{"compound": "ordered Cd0.75Zn0.25O", "space_group": "#65", "system": "V(Cd)⁰ center (site 2 of 2), supercell of 32 atoms", "method": "r²SCAN", "total magnetic moment per cell [μB]": 1.94, "maximum local spin moment [μB]": 0.187}
{"compound": "Nb3WSi2C6", "space_group": "#156", "system": "V(C)⁰ center (site 1 of 6), 36-atom supercell, referenced to the pure elements", "method": "r²SCAN", "energy of formation [eV]": 1.83}
{"compound": "Mg4ScSe5", "space_group": "#139", "system": "(110) slab, 10.8 Å slab", "method": "PBEsol", "average DOS within approximately ±0.2 eV of the Fermi level [states/eV per atom]": 0.313}
{"compound": "BaPt2InSn", "space_group": "#11", "system": "(010) slab, 9.3 Å slab", "method": "r²SCAN", "average distance from each atom to its closest neighbor [Å]": 2.782, "geometric slab thickness excluding atomic radii [Å]": 7.644, "separation of the closest pair of atoms [Å]": 2.650}
{"compound": "Pd5In6", "space_group": "#12", "system": "V(In)⁰ center (13-fold site), supercell of 33 atoms", "method": "SG4", "average DOS within approximately ±0.4 eV of the Fermi level [states/eV per atom]": 0.381}
{"compound": "Zr2Ag4Zn3", "space_group": "#69", "method": "PBEsol", "average DOS within approximately ±0.2 eV of the Fermi level [states/eV per atom]": 0.407}
{"compound": "HfAuAl", "space_group": "P-6m2", "system": "neutral Au vacancy, 36-atom cell", "method": "HSE06", "remark": "doubtful", "average DOS within approximately ±0.4 eV of the Fermi level [states/eV per atom]": 0.421}
{"compound": "TiPo", "space_group": "#194", "system": "Sb(Po) center, 1 of 18 replaced", "method": "PBEsol", "remark": "doubtful: it relaxed to a cell whose proportions differ from the given one's by over 8%", "ΔE_sub [eV]": -0.63}
{"compound": "Pt5Cu7", "space_group": "#12", "system": "V(Pt)⁰ center (site 2 of 3), supercell of 36 atoms", "method": "HSE06", "average DOS within approximately ±0.4 eV of the Fermi level [states/eV per atom]": 0.347}
{"compound": "Y6PAs5", "space_group": "C2/m", "system": "neutral As vacancy (site 1 of 3), 36-atom cell", "method": "LDA", "average DOS within approximately ±0.4 eV of the Fermi level [states/eV per atom]": 0.219}
{"compound": "Ti2Te3", "space_group": "C2/m", "system": "(100) surface, 12.0 Å film", "method": "r²SCAN", "remark": "doubtful: the differences between the cells may be largely numerical noise or rounding", "work function [eV]": 4.45}
{"compound": "PbCdBr2I2", "space_group": "C2/m", "system": "neutral Br-on-I antisite, 36-atom cell, from the pure elements", "method": "vdW-DF2", "remark": "doubtful: it includes the strain energy of another functional's geometry", "energy of formation [eV]": -0.41}